DFT results

## Mg11Be12Al3Si23P47 in P1, #1
LAK results
ρ: 2.33 g/cm³
energy relative to competing phases: 88 meV per atom

## Sc2AsS in P63/mmc
DFT-PBEsol results
G: 63 GPa
elastic modulus: 156 GPa

## Bi6Te2S in P-3m1, #164
r2SCAN+rVV10 results
magnetic moment per atom: 0.00 Bohr magnetons per atom

## Hf2N2Se in P-3m1, #164, (0001) slab
DFT-r2SCAN results
ionization energy: 6.22 eV

## samarium ruthenium germanide SmRu2Ge2 in I4/mmm, #139, (001) slab
DFT-r2SCAN results
WF: 2.53 eV

## lutetium gold oxide LuAu3O6 in C2/m, #12
DD-r2SCANH with spin-orbit coupling results
calculated energy band gap: 2.62 eV

## Pd-Pb-Bi compound Pd3Pb3Bi4 in I-43d, #220, (110) slab, slab: large
DFT-r2SCAN results
r2SCAN-calculated hydrogen adsorption energy ΔE_H: 0.13 eV
E_ads of CO (r2SCAN): -0.77 eV
r²SCAN adsorption energy difference ΔE_H − ΔE_CO: 0.90 eV

## rubidium calcium germanide RbCa3Ge4 in Pmmn, #59
DFT-r2SCAN results
ΔEf: -0.60 eV per atom

## Lu-Ir-Ga compound Lu6Ir7Ga16 in Fm-3m, #225
DFT-r2SCAN results
V/N: 16.8 Å³/atom

## Sb(SeO3)F3 in P-1, (010) surface
r2SCAN+rVV10 results
ionization energy: 8.53 eV

## LiCuMgSiS4 in P21
r2SCAN, without spin-orbit coupling, over all directions results
electron band mass: 0.58 m_0

## titanium nickel silicide TiNi15Si4 in P4/mmm, #123
DFT-r2SCAN results
V/N: 10.6 Å³/atom

## copper aluminum oxide CuAl3O6 in R3, #146
DFT-r2SCAN results
magnetic moment per atom: 0.20 Bohr magnetons per atom

## NaCuCdGeS4 in I-4, #82
HSE06+D3 results
calculated energy band gap: 2.53 eV

## SrPtSb-type BaPtAs
DFT-r2SCAN results
calculated energy band gap: 0.00 eV

## Ba-Bi compound Ba5Bi3 in P6_3/mcm, #193, no spin
r2SCAN+rVV10 results
ΔEf: -1.13 eV per atom